First-principles data

Formula; Space group; Method; Result
Hf3CBi2; Immm; r2SCAN+rVV10; "exfoliation energy 30.4 meV/Å²; exfoliation energy 73 meV/atom; layer states at Fermi level 0.52 per eV per atom; layer work function 4.04 eV; layer thickness between outermost nuclei 6.36 Å"
P (phosphorus); Cmce; r2SCAN+rVV10; "exfoliation energy 24.9 meV/Å²; exfoliation energy 92 meV/atom; layer ionisation energy 5.19 eV; layer electron affinity 4.17 eV; layer thickness between outermost nuclei 2.09 Å"
Se8Sn3Te; R-3m; r2SCAN+rVV10; "exfoliation energy 16.6 meV/Å²; exfoliation energy 71 meV/atom; exfoliation energy from a better stacking 17.6 meV/Å²"
GaSe3Sn; Cmc21; r2SCAN+rVV10; "exfoliation energy 16.2 meV/Å²; exfoliation energy 42 meV/atom; layer states at Fermi level 0.25 per eV per atom; layer work function 5.28 eV; layer thickness between outermost nuclei 7.66 Å"
Ta2PtSe2S4; C2/m; r2SCAN+rVV10; "exfoliation energy 21.6 meV/Å²; exfoliation energy 73 meV/atom; layer states at Fermi level 0.16 per eV per atom; layer band overlap 0.30 eV; layer work function 5.41 eV"
TiNbTe4; P2/m; r2SCAN+rVV10; "exfoliation energy 21.7 meV/Å²; exfoliation energy 87 meV/atom; exfoliation energy from a better stacking 23.7 meV/Å²; layer states at Fermi level 0.56 per eV per atom; layer work function 4.75 eV"
NiS2 (nickel disulfide); R-3m; r2SCAN+rVV10; "exfoliation energy 20.7 meV/Å²; exfoliation energy 66 meV/atom; exfoliation energy from a better stacking 22.5 meV/Å²; layer ionisation energy 5.97 eV"
CuAsS2; Pnma; r2SCAN+rVV10; "exfoliation energy 35.7 meV/Å²; exfoliation energy 95 meV/atom; layer ionisation energy 4.65 eV; layer electron affinity 4.25 eV; layer thickness between outermost nuclei 5.01 Å"
BiI3; R-3; r2SCAN+rVV10; "exfoliation energy 12.0 meV/Å²; exfoliation energy 74 meV/atom; layer ionisation energy 6.74 eV"
SbScSe3; R3m; r2SCAN+rVV10; "exfoliation energy 23.2 meV/Å²; exfoliation energy 62 meV/atom; layer step in vacuum level 1.34 eV; layer thickness between outermost nuclei 6.53 Å"
TlRuBr6; C2/m; r2SCAN+rVV10; "exfoliation energy 15.7 meV/Å²; exfoliation energy 82 meV/atom; layer ionisation energy 6.09 eV; layer electron affinity 5.59 eV"
O3SbTl; P-31c; r2SCAN+rVV10; "exfoliation energy 17.1 meV/Å²; exfoliation energy 42 meV/atom; layer ionisation energy 5.97 eV"